DFT results

Task: estimate the r²SCAN+rVV10//rev-vdW-DF2 result for the sublimation 1/2 Mg2(hmds)2(C4H9)2(s) → MgC10H27NSi2(g) (C4H9 has SMILES [CH2-]CCC) (crystal of discrete molecules packed in C2/c, 2 f.u. in the primitive cell) (remark: the same calculation in rev-vdW-DF2 missed its lab check on differences between like compounds).
Answer: E_sub (no ZPE or thermal corrections) 181.8 kJ/mol and sublimation enthalpy at 298 K from the static energy with a −2RT correction 176.8 kJ/mol

Q: What does B3LYP-D4/C-PCM give for the aqueous cleavage of the Ge-Si bond of Ge(OH)-Si at a corner of a ten-atom cage cut from silicon and capped with H, as on a (111) face, with Si elsewhere (a cluster model of SiGe) by HF2⁻ (3 further explicit waters, etchant at 1 mol/L, direct path with no adduct) (remark: this method missed its lab check; a lower path may exist; ωB97M-V's barriers for Ge and SiGe are far above those from measured etch rates)?
A: The Gibbs free energy increase at 25 °C between the two points that define the ωB97M-V barrier is 149.3 kJ/mol.

Q: What does r²SCAN molecular dynamics give for a PKA on the O sublattice of IGZO (InGaZnO4) (layered, Ga/Zn-ordered structure, axes b < a < c, bonded to 2 Ga and 2 Zn, 182-atom cell at 0 K, kicked about 3° off [010], 33° from pointing at a bonded neighbour, on a line that passes 0.2 Å from the O atom 3.3 Å ahead) (remark: may be off, as a trajectory didn't conserve energy well)?
A: The maximum displacement of the primary knock-on atom after a recoil of 17.2 eV is 3.85 Å.

Q: What does RPBE on rescaled r²SCAN geometries give for B diffusing interstitially in trimolybdenum silicide (Mo3Si) in Pm-3n, no. 223 (remark: not checked against measurements)?
A: The migration barrier for 3D diffusion without ZPE correction is 0.36 eV and the 3D diffusion barrier with r2SCAN zero-point correction is 0.32 eV.

Q: What does r2SCAN meta-GGA give for an In atom (bonded to 6 O; 3.85 Å from the defect) at an O vacancy holding one H (charge +1; as H on metal; the missing O was bonded to 1 In, 1 Ga and 1 Zn; nearest metals Ga at 1.9 Å, Zn at 2.2 Å, Zn at 2.7 Å, In at 3.0 Å and Ga at 3.7 Å) in a-InGaZnO (In:Ga:Zn = 2:1:2) (remark: such values missed their lab check, which had only other elements; a learned potential made the glass; the sign means little, as η is near 1)?
A: The ¹¹⁵In quadrupolar coupling constant C_Q is -157 MHz and the EFG asymmetry parameter η is 0.91.

Task: estimate the rev-vdW-DF2 with HSE06 band edges result for Re on Bi's site in rhombohedral Bi2Te3 in R-3m (with the pure elements as reservoirs) (remark: not checked against measurements).
Answer: defect formation energy at mid-gap 2.62 eV and thermodynamically stable charge state at EF = E_VBM + Eg/2 1 e

Q: What does LAK on r²SCAN geometries give for an In atom (neighbours O at 2.01, 2.14, 2.15 and 2.28 Å; H at 1.75 Å; nearest metal Ga at 2.97 Å; 1.75 Å from the defect) at an O vacancy with one H 2.7 Å away (charge -1; as H on metal; the missing O was bonded to 4 In; the metals nearest to the vacant site are In at 1.9 Å, In at 2.3 Å, In at 2.6 Å, In at 2.7 Å and In at 2.8 Å) in a-InGaZnO (In:Ga:Zn = 3:1:1) (remark: such values missed their lab check, which had only other elements; a learned potential made the glass; it may ionize in a larger cell; metals trap two of the electrons, and in HSE06 such forms are almost never as stable as charge +1)?
A: The ¹¹⁵In quadrupolar coupling constant C_Q is -359 MHz and the EFG asymmetry parameter η is 0.16.

Task: estimate the B3LYP-D4/C-PCM result for the third transition state in the aqueous cleavage of the Si-N bond of SiF3-N(SiH3)2 (a cluster model of silicon nitride) by H3PO4 (2 further explicit waters, etchant at 1 mol/L, associative path; at this point: 2 H transfers).
Answer: silicon–nitrogen separation along the bond to the leaving group 1.795 Å and imaginary frequency (absolute value) 767 1/cm

Task: estimate the PBEsol ΔSCF on r²SCAN+rVV10 geometries result for an N atom (in C6H16N, which has no bond to the surface; bonded to H and 3 C; donating an H bond to O) of reacted NEt3 (turned into C6H16N (with H from the slab, with no bond to the surface)) on hydroxyl-covered anatase TiO2(001) with a terminal OH density of 4.7 × 10¹⁴ cm⁻² (adsorbate coverage of 0.78 per nm²) (remark: the real surface's full reconstruction is left out; other products may be lower).
Answer: N 1s binding energy (referenced to the vacuum level of the adsorbate-free surface, calibrated to one measured line) 407.26 eV

Q: What does BEEF-vdW on rev-vdW-DF2 geometries give for an ordered monolayer of the amine C10H6F17N (R-NH2 → RNH2*, R = 1H,1H,2H,2H-perfluorodecyl) on bare Ni(111) surface (remark: not checked against measurements; a small difference, which magnifies errors)?
A: The reaction energy per additional molecule as coverage goes from 2.40 to 2.75 nm⁻² (negative if favourable) is -1.0 eV and the reaction energy per additional molecule as coverage goes from 2.75 to 3.21 nm⁻² (negative if favourable) is -0.7 eV.

Q: What does HSE06 (partly with r²SCAN force constants) + T-matrix and Boltzmann transport give for substitutional Ir (Ir_Ge) in alpha-germanium (neutral charge state, 1 unpaired electron, defect concentration 1 × 10²⁰ cm⁻³) (remark: the same calculation in r2SCAN missed its lab check; leaves out scattering by the defect's spin or reorientation; from a small supercell, whose images affect the defect strongly)?
A: The ⟨τph-def⁻¹⟩ at 0.5 THz (IFC perturbation only) is 0.18 ns⁻¹, the ⟨τph-def⁻¹⟩ at 1 THz (IFC perturbation only) is 5.2 ns⁻¹, the ⟨τph-def⁻¹⟩ at 1.5 THz (IFC perturbation only) is 130 ns⁻¹, the ⟨τph-def⁻¹⟩ at 2 THz (IFC perturbation only) is 55 ns⁻¹, the ⟨τph-def⁻¹⟩ at 3 THz (IFC perturbation only) is 54 ns⁻¹ and the ⟨τph-def⁻¹⟩ at 4 THz (IFC perturbation only) is 15 ns⁻¹.

Q: What does r²SCAN with HSE06 band edges give for Sb at the Zn position (Sb_Zn) in zinc-blende ZnS in F-43m, no. 216 (growth conditions chosen to minimise the dopant's formation energy, chemical potentials of 0 eV (Sb) and -1.46 eV (Zn) referenced to the elements) (remark: an unsure finite-size correction; not checked against measurements)?
A: The formation energy (charge +3, Fermi level at VBM) is -0.34 eV.